Computed values

Calculations on aqueous [Co(NH3)6]³⁺ (octahedral, singlet) with ωB97M-V/SMD//B3LYP-D4 with no outer waters yield an intrinsic atomic orbital charge on Co of 1.31 e, a mean intrinsic atomic orbital charge per ammonia ligand of 0.28 e and an intrinsic atomic orbital charge on the most positive H of 0.350 e. With ωB97M-V/SMD//B3LYP-D4 with no outer waters, we obtain for aqueous [Co(C2H8N2)(H2O)4]³⁺ (octahedral, singlet, ligand bound by 2 amine N; ligand, in any protonation state: ethylenediamine) an intrinsic atomic orbital charge on Co of 1.41 e, an intrinsic atomic orbital charge on the ethylenediamine ligand of 0.76 e, a mean intrinsic atomic orbital charge per water ligand of 0.21 e and an intrinsic atomic orbital charge on the most positive H of 0.456 e. With ωB97M-V/SMD//B3LYP-D4 with no outer waters, we obtain for the [Co(C$_{10}$H$_{12}$N$_{2}$O$_{8}$)(H$_{2}$O)]²⁻ dianion in the aqueous phase (capped trigonal prismatic, quartet, ligand bound by 2 amine N and 4 carboxyl O; ligand, in any protonation state: ethylenediaminetetraacetate) an intrinsic atomic orbital charge on Co of 1.37 e, an intrinsic atomic orbital charge on the ethylenediaminetetraacetate ligand of -3.40 e, an intrinsic atomic orbital charge on the water ligand of 0.03 e, an intrinsic atomic orbital charge on the most positive H of 0.418 e and a spin population on Co of 2.76. Calculations on Co(C$_{2}$H$_{6}$O$_{7}$P$_{2}$)(H$_{2}$O)$_{4}$⁺ (aq) (octahedral, singlet, ligand bound by 2 phosphoryl O, protonated at alcohol O and phosphoryl O ×2; ligand, in any protonation state: 1-hydroxyethane-1,1-diphosphonate) with ωB97M-V/SMD//B3LYP-D4 with no outer waters yield an intrinsic atomic orbital charge on Co of 1.50 e, an intrinsic atomic orbital charge on the 1-hydroxyethane-1,1-diphosphonate ligand of -1.19 e, a mean intrinsic atomic orbital charge per water ligand of 0.17 e and an intrinsic atomic orbital charge on the most positive H of 0.453 e.